{"formula": "cubic Sr4CaTa3O12", "sg": "Im-3m, no. 229", "xc": "r2SCAN meta-GGA", "real part of the dielectric function at 633 nm": 3.1, "imaginary part of the dielectric function at 633 nm": 0.84}
{"formula": "C26H26F6N8O6Si", "sg": "P-1", "xc": "r2SCAN+SOC", "valence-band spin-splitting energy [meV]": 0.00, "valence-band spin-splitting coefficient α [eV Å]": 0.00, "spin splitting of the conduction band [meV]": 0.00, "linear spin-splitting coefficient of the conduction band [eV Å]": 0.00}
{"formula": "C21H13CdNO4", "sg": "P-1", "xc": "r2SCAN+rVV10", "effective electron mass at 8° to the [111] direction [m_e]": 5.6, "effective mass mn* for electrons 10° away from the a axis [m_e]": 14, "effective electron mass at 11° to the [01−1] direction [m_e]": 28}
{"formula": "Ti4NbB6", "sg": "Cmmm", "xc": "r2SCAN meta-GGA", "mean Bader effective charge QB of Ti [e]": 1.31, "mean Bader effective charge QB of Nb [e]": 1.45, "mean Bader effective charge QB of B [e]": -1.12}